Within HSE06+D3(BJ), HfTiSe4 (space group C2/c) (remark: doubtful: it includes the strain energy of another functional's geometry) is found to have an energy relative to the C2/m order of -0.159 meV/atom.
Within MACE-MPA-0 (machine-learned potential), Co9AgCu2 (space group P-1) (P-1 order with 50% unlike pairs) is found to have an energy relative to the C2/m order of 0.350 meV/atom.
SnGe3P4 (space group No. 166) was studied in r²SCAN+D3(BJ), where its energy relative to the C2/m order equals 5.903 meV/atom.
Ba2OHI (space group No. 2) (57% unlike-species pairs, P-1 ordering) was studied in PBEsol+D3(BJ) (remark: doubtful: it includes the strain energy of another functional's geometry), where its energy relative to the C2/m order equals 8.350 meV/atom.
Within MS-B86bl, PbSnTe2 (space group No. 12) (remark: doubtful: it includes the strain energy of another functional's geometry) is found to have an energy relative to the C2/m order of 0.307 meV/atom.
Within DFT (PBEsol), Ba2Cu2Cd2Te5 (space group No. 1) (56% unlike-species pairs, P1 ordering) is found to have an energy relative to the C2/m order of 27.52 meV/atom.
Within GAM, Sc2InGa2N5 (space group No. 2) (44% unlike-species pairs, P-1 ordering) (remark: doubtful: it includes the strain energy of another functional's geometry) is found to have an energy relative to the C2/m order of -0.641 meV/atom.
Within SCAN+rVV10, Li2TaO3 (space group C2/c) (remark: doubtful: it includes the strain energy of another functional's geometry) is found to have an energy relative to the C2/m order of 37.83 meV/atom.
Li2SnI4 (space group No. 1) (38% unlike-species pairs, P1 ordering) was studied in DFT (PBEsol), where its energy relative to the C2/m order equals 2.172 meV/atom.
RuTeCl (space group No. 2) (54% unlike-species pairs, P-1 ordering) was studied in r²SCAN+rVV10 (remark: doubtful: two programs disagree under rev-vdW-DF2), where its energy relative to the C2/m order equals -17.11 meV/atom.
Within r²SCAN0, Hf3PtSe8 (space group No. 1) (P1 ordering) (remark: doubtful: it includes the strain energy of another functional's geometry) is found to have an energy relative to the C2/m order of 32.59 meV/atom.
Within r²SCAN+SOC, TaNb2MoC4 (space group No. 2) (P-1 ordering) (remark: doubtful: it includes the strain energy of another functional's geometry) is found to have an energy relative to the C2/m order of -7.284 meV/atom.
V10NbW (space group No. 12) (Immm ordering) was studied in r²SCAN+SOC (remark: doubtful: it includes the strain energy of another functional's geometry), where its energy relative to the C2/m order equals -0.906 meV/atom.
Within hybrid DFT (HSE06), Ir4CuAuZn6 (space group No. 10) (remark: doubtful: it includes the strain energy of another functional's geometry) is found to have an energy relative to the C2/m order of -2.715 meV/atom.
Within DFT (PBEsol), SrCa2In2As4 (space group No. 2) (P-1 ordering) is found to have an energy relative to the C2/m order of -3.809 meV/atom.
PtSnSe3 (space group P-1) (P-1 order) was studied in MACE-MPA-0 (machine-learned potential) (remark: doubtful: it includes the strain energy of another functional's geometry), where its energy relative to the C2/m order equals 5.100 meV/atom.
Within HSE06+D3, SnTeS4 (space group No. 2) (50% unlike-species pairs, P-1 ordering) is found to have an energy relative to the C2/m order of -17.31 meV/atom.
Within SCAN, SnGeSe2 (space group No. 47) (remark: doubtful: it includes the strain energy of another functional's geometry) is found to have an energy relative to the C2/m order of 21.51 meV/atom.
Within SevenNet-l3i5 (machine-learned potential), TaNbCN (space group No. 11) is found to have an energy relative to the C2/m order of -1.389 meV/atom.
HfTa2AlC4 (space group No. 1) (50% unlike-species pairs, P1 ordering) was studied in optB88-vdW (remark: doubtful: it includes the strain energy of another functional's geometry), where its energy relative to the C2/m order equals -1.665 meV/atom.